{"formula": "Mn₅O₈", "sg": "C2/m, monoclinic", "xc": "DFT (PBEsol)", "average linear CTE at 300 K from full quasi-harmonic PBEsol calculations [ppm/°C]": 6.0, "degree of cancellation of the positive part of the thermal expansion by negative-γ phonon modes at 300 K with the PBEsol functional [%]": 20}
{"formula": "Ni₂LaP₂", "sg": "I4/mmm, tetragonal", "xc": "DFT (PBEsol)", "average linear CTE at 300 K from full quasi-harmonic PBEsol calculations [ppm/°C]": 17.3, "degree of cancellation of the positive part of the thermal expansion by negative-γ phonon modes at 300 K with the PBEsol functional [%]": 0.00}